ScZr$_4$TiPb$_4$ (space group P4/m, #83); GGA-PBEsol; frequency of the lowest Γ-point optical mode (negative values denote imaginary frequencies) 59.15 cm⁻¹
Fe$_3$SnS$_2$ (space group P6$_3$/mmc, #194); LDA; frequency of the lowest Γ-point optical mode (negative values denote imaginary frequencies) 21.04 cm⁻¹
ZrFeRh4 (space group F-43m); SevenNet-0 (machine-learned potential); frequency of the lowest Γ-point optical mode (negative values denote imaginary frequencies) -71.73 cm⁻¹
Sc$_6$UO$_{12}$ (space group R$\bar{3}$, #148); MACE-MPA-0+D3(BJ) (machine-learned potential); frequency of the lowest Γ-point optical mode (negative values denote imaginary frequencies) 139.1 cm⁻¹